With PBEsol ΔSCF on r2SCAN+rVV10 geometries, we obtain for an S atom (bonded to 2 O, and to O of the surface) of intact adsorbed SO2 on hydroxylated (-111) surface of monoclinic HfO2 with 2.3 terminal and 2.3 bridging OH groups per nm² (adsorbed at a surface density of 0.76 × 10¹⁴ per cm²) (remark: its lab check passed, but had no case like this; less sure, as electrons probably drifted into a level that the hole pulls down) a core-level S 2p3/2 binding energy (from the vacuum level of the adsorbate-free surface, calibrated to one measured line) of 172.17 eV.
With ωB97M-V//ωB97X-D3(BJ), we obtain for the gas-phase dissociation Hf(SiCl3)(NMe2)3⁻ → Hf(NMe2)3 + SiCl3⁻ (remark: not checked against measurements) a dissociation energy at 0 K of 1.10 eV.
Calculations on an antimony–carbon defect pair (Sb_{Si}–C_{Si}) in diamond cubic elemental silicon (Fd-3m, #227) (net magnetization 1 μB (q = 0), 0 μB (q = -1)) with HISS + one-dimensional multiphonon theory with HSE06 coupling (remark: such values missed their lab check badly, and real capture can be far faster) yield a direct multiphonon capture cross-section at 300 K (electron capture at charge 0) of 4.4e-15 cm².
Calculations on the reaction HCl(g) → Cl(surface) + 1/2 H2(g) on Ta(110) surface carrying 19.6 adsorbed chlorine atoms per nm², with no termination before adsorption (surface unit cell of 0.92 nm²) with rev-vdW-DF2//r2SCAN+rVV10 (remark: r2SCAN+rVV10 missed its lab check; a rebuilt layer, which a real surface needn't reach) yield a mean reaction energy (from zero up to this coverage) of -1.24 eV.
With ωB97M-V/SMD//B3LYP-D4, we obtain for the breaking of the Si-Ge bond in a cluster model of SiGe, Si(GeH3)(SiH3)(OH)-GeH3, on reaction with F⁻ in the aqueous phase (1 M etchant, 3 more waters treated explicitly, associative channel) (remark: this method missed its lab check; the change with temperature is unreliable; ωB97M-V's barriers for Ge and SiGe are far above those from measured etch rates) a Gibbs energy barrier at 80 °C (largest rise from the reactants or any minimum reached first) of 52.4 kJ/mol and a log10 of the Eyring rate per bond in s⁻¹ (80 °C, 1 mol/L of etchant) of 5.1.
With optB88-vdW//rev-vdW-DF2, we obtain for CH3 adsorbed on Si-terminated MnP-type RhSi(011) (axes b < a < c) precovered with 8.8 CH3 per nm² (1.58 nm² cell) (remark: the same calculation in rev-vdW-DF2 missed its lab check on clean surfaces; the layer rearranges into a lower form than its reference; the search may have missed a lower arrangement of the layer) an adsorption energy (negative if bound) of -1.34 eV and a change in adsorption energy from the clean surface (positive if weaker) of 1.29 eV.
With transition-state theory on r2SCAN+rVV10, we obtain for the etch step (*N)SiF3 + HF(g) + HF(g) → *NH + HF(g) + SiF4(g) (HF breaking the last Si-N back bond, with a second HF as the proton's relay; once the site has reacted with 2 HF) on amorphous Si3N4 with 4.3 NH2 and 4.3 NH per nm² (Si site with initial d(Si–F) = 1.58, 1.58, 1.58 Å and d(Si–N) = 1.67 Å, 1.16 nm² supercell) (remark: this method missed its lab check on barriers; a higher saddle may lie on the way; its edge-sharing tetrahedra may be unusually reactive; one patch of a glass that a learned potential made; one site of one small amorphous model; the products lie above the transition state; the surface is metastable, as it has a lower form) a log10 of the rate constant of crossing the barrier in s⁻¹ (from the adsorbed state, 25 °C) of -11.0, a log10 of the rate constant of crossing the barrier in s⁻¹ (from the adsorbed state, 250 °C) of -1.2 and a log10 of the rate constant of crossing the barrier in s⁻¹ (from the adsorbed state, 600 °C) of 4.0.
With r2SCAN+rVV10//rev-vdW-DF2, we obtain for the reaction Si2H6* → SiH3SiH2* + H* on Si-terminated C54-TiSi2(111) precovered with 5.9 I per nm² (1.36 nm² cell) (remark: not checked against measurements; the surface itself rearranges; the layer rearranges into a higher form than its reference, and a lower one may exist; the layer has a lower arrangement that the search missed) a reaction energy (each species adsorbed separately) of -0.18 eV.
With DFT-r2SCAN, we obtain for a Ga atom (bonded to 4 O and 1 H; to 5 O without the defect; 1.74 Å from the defect) at an O vacancy holding two H (charge 0; as two H on metals; the missing O was bonded to 3 Ga; nearest metals Ga at 1.6 Å, Ga at 2.0 Å, Ga at 2.1 Å, Ga at 3.0 Å and Ga at 3.6 Å) in amorphous form of Ga2O3 (remark: such values missed their lab check; a learned potential made the glass) a quadrupole coupling C_Q of ⁷¹Ga of -8.4 MHz and a field-gradient asymmetry η of 0.68.
With DFT-r2SCAN, we obtain for Mg on In's site next to P on In's site in zinc-blende InP (F-43m) (charge 0, C1 symmetry, local vibrational mode: the 4th highest of 12 found about its light atoms) (remark: further local modes may be missing; may lie within the host's longitudinal optical band) a share of the mode's kinetic energy (on a P 2.30 Å from the defect's P) of 0.04 and a share of the mode's kinetic energy (on a P 2.25 Å from the defect's P) of 0.03.
Calculations on the vapor-phase abstraction reaction of SiHCl3 with fluorine atoms producing SiCl3 and HF with r2SCAN-D4 on a saddle from the learned potential OrbMol-v2 (remark: not checked against measurements; DFT didn't confirm this saddle) yield a transition-state electronic energy relative to the separated reactants (doublet path) of -7.7 kJ/mol.
Calculations on the reaction Mo(N(CH3)2)4* → Mo(N(CH3)2)3* + N(CH3)2* on Mo(110) precovered with 5.7 CH3 per nm² (1.75 nm² cell) with rev-vdW-DF2 (remark: this method missed its lab check on clean surfaces' barriers; any barrier to entering the layer is left out) yield an energy of the transition state relative to the gas-phase reactant of -0.13 eV.